RuZn$_3$Cd$_3$ (space group C2/m, #12); GGA-PBEsol; volume 17.4 Å³/atom
Ta2IrAl3 (space group P63/mmc), neutral Ir-on-Al antisite, 36-atom cell; GGA-PBEsol; density of states within about 0.4 eV of the Fermi level 0.558 states/eV per atom
Ta3W2Mo3 (space group Immm); PET-OMat-S (machine-learned potential); shear modulus (Hill average) 88.91 GPa; Young's modulus (Hill average) 237.6 GPa; Poisson's ratio (Hill average) 0.336; longitudinal speed of sound in a polycrystal 4.912 km/s; transverse speed of sound in a polycrystal 2.441 km/s; elastic Debye temperature 319.3 K
MgNb2Ir3 (space group P4/mmm), (101) surface, 11.3 Å film; r2SCAN+SOC; density of states within about 0.2 eV of the Fermi level 0.599 states/eV per atom
Pt$_2$PdAl (space group P4/mbm, #127), neutral platinum-on-palladium antisite defect, 32-atom supercell, referenced to the pure elements; PET-OMat-S (machine-learned potential); formation energy -0.01 eV
Hf$_3$GaC (space group Cmcm, #63), neutral hafnium self-interstitial, supercell of 30 atoms; r²SCAN; density of states within about 0.4 eV of the Fermi level 0.474 states/eV per atom
Nb$_6$FeSn$_2$ (space group P31m, #157), tin-site germanium, substitution level 1/6; r²SCAN; lattice constant a 7.388 Å; lattice constant c 3.412 Å; mean distance from the doped site to its 9 nearest neighbours 2.752 Å; change in volume per atom -1.501 %
Sr2OsH6 (space group Fm-3m), (110) surface, 5.3 Å film; BLYP (remark: doubtful: it includes the strain energy of another functional's geometry); surface energy 0.57 J/m2
Tl2MnCl6 (space group Fm-3m); HSE06; largest spin moment on one atom 3.198 μB
HfTi$_2$C (space group Cmmm, #65); HSE06 (remark: doubtful: it includes the strain energy of another functional's geometry); formation energy -0.52 eV/atom
Ta$_{11}$Ru(001) (space group Immm, #71), d$_{slab}$ = 20.6 Å; GGA-PBEsol; work function 4.83 eV
Mg2Y2Cu (space group C2/c), neutral Y vacancy, 30-atom cell, from the pure elements; HSE06 (remark: doubtful: it includes the strain energy of another functional's geometry); formation energy 1.75 eV